DFT results

P–Sn pair (neutral atoms, isolated), lowest electronic state found, relative to the separate atoms
functional: scalar-relativistic CCSD(T)
remark: not checked against measurements
potential energy of interaction with the atoms 1.2 Å apart: 51.02 eV
potential energy of interaction with the atoms 1.3 Å apart: 33.76 eV
potential energy of interaction with the atoms 1.4 Å apart: 21.84 eV
potential energy of interaction with the atoms 1.5 Å apart: 13.49 eV
potential energy of interaction with the atoms 1.6 Å apart: 7.662 eV
potential energy of interaction with the atoms 1.8 Å apart: 1.017 eV

an N vacancy near the interface of Si3N4 on the polar faces of GaN, 5.5 Å into the amorphous Si3N4 from interface 1, the Ga face, (0001), of GaN against Si3N4, at a site bonded to 3 Si
functional: r2SCAN meta-GGA
remark: one site in one model; one charge is only metastable; the defect moves or rebonds away from this site; the same calculation in HSE06 missed its lab check
Fermi level position above the GaN VBM where the stable charge state changes between +1 and 0: 2.44 eV

surface obtained by adsorbing 2.5 HBr per nm² on bare a-HfO₂, 1.20 nm² cell
functional: r2SCAN+rVV10
remark: a rebuilt layer, which a real surface needn't reach; one patch of a glass that a learned potential made
⟨q_Bader⟩ before modification, surface O sites taking up 1 added H: -1.28 e
avg. Bader partial charge, surface O carrying 1 added H, after modification: -1.31 e
⟨d(O–Hf)⟩ of the intact back bonds before modification for surface O bonded to 1 of the added H atoms: 1.979 Å
mean O–Hf back-bond length after modification, intact back bonds of surface O bonded to 1 added H: 2.153 Å

β-Si3N4 [P63/m], B migration by the interstitial mechanism, path: the lowest for long-range travel along one line, charge +1
functional: DFT (PBEsol)
remark: not checked against measurements
ΔP_min, lowest principal value of the transition-state elastic dipole tensor less the orientational average of the ground-state one (P > 0 for expansion): 1.3 eV
second-largest eigenvalue of the migration dipole tensor P_sad − ⟨P_gs⟩, ground state averaged over its orientations, positive sign for dilation: 4.9 eV
highest principal value of the activation elastic dipole tensor (saddle point minus orientation-averaged ground state, positive for expansion): 21.5 eV

amorphous-phase Ga₂O₃, Ga atom (neighbours O at 1.78, 1.79 and 1.94 Å; nearest metal Ga at 2.70 Å; 1.83 Å from the defect) with the most spin in its sphere at an O vacancy holding one H (charge 0; as H on metal; the missing O was bonded to 3 Ga; nearest metals Ga at 1.1 Å, Ga at 1.8 Å, Ga at 3.0 Å, Ga at 3.5 Å and Ga at 3.7 Å)
functional: r2SCAN meta-GGA
remark: not checked against measurements; a learned potential made the glass; this method's Ga and In couplings were 30 to 70% too small in two measured radicals; the isotropic part lacks core polarization; this form is never the stable one in HSE06
⁶⁹Ga isotropic hyperfine coupling constant: 980 MHz
⁶⁹Ga principal HFCC (smallest in magnitude): 917 MHz
⁶⁹Ga hyperfine principal value (intermediate in magnitude): 927 MHz
gallium-69 principal hyperfine parameter A of largest magnitude: 1097 MHz

HfO₂/SiO₂/strained-Si₀.₇₅Ge₀.₂₅(001) stack (Si in-plane lattice parameter), Si atom (bonded to 4 O at 1.60 to 1.68 Å; 2.6 Å into the amorphous SiO2 from the SiO2/HfO2 interface nearest the channel's lower face) in a stack
functional: HSE06 ΔSCF
remark: atoms' shifts narrowly missed their lab check; one small model of the interface; the alloy is an ordered stand-in; the frozen core made Si's shifts 12% too large in test molecules; includes this model's interface dipole
Si 2p core-level shift with respect to the mean binding energy in the Si₀.₇₅Ge₀.₂₅ interior: 4.65 eV

amorphous InGaZnO4 of low density (5.24 g/cm³), O atom (neighbours Zn at 1.97 Å (which has 4 O), In at 2.07 Å (5 O), In at 2.21 Å (6 O); 2.57 Å from the defect) at interstitial H (charge 0; as H on metal; nearest metals Zn at 1.7 Å, Zn at 1.8 Å, In at 3.0 Å, Zn at 3.1 Å and Ga at 3.5 Å)
functional: HSE06 on r2SCAN geometries
remark: a learned potential made the glass; the structure isn't a minimum in HSE06; this form is never the stable one in HSE06
s-orbital spin population in the atom's PAW sphere: 0.003 electrons
p-orbital spin population in the atom's PAW sphere: 0.061 electrons

second intermediate in the aqueous cleavage of the Si-Si bond of SiH2F-SiH3 (a cluster model of silicon) by OH⁻, 3 further explicit waters, etchant at 1 mol/L, associative path; at this point: with the bond broken and a new group on the center
functional: B3LYP-D4/C-PCM
silicon–silicon separation along the bond to the leaving group: 4.159 Å
interatomic distance between Si and O in the new bond: 1.622 Å
bond angle between the newly attached and departing groups: 43 degrees